Calculated properties

DFT-HSE06 gives B substituting for Si at the Σ9 (221)[1-10] symmetric tilt grain boundary in diamond-cubic Si (defect charge 0, 1 atom per 1.33 nm² of GB plane) (remark: not checked against measurements; its zero is rough, as the thin grains aren't like the bulk; a carrier is delocalized, so it depends on the cell's size) a segregation energy from a substitutional site in bulk Si (negative if bound) (most stable site) of -0.20 eV.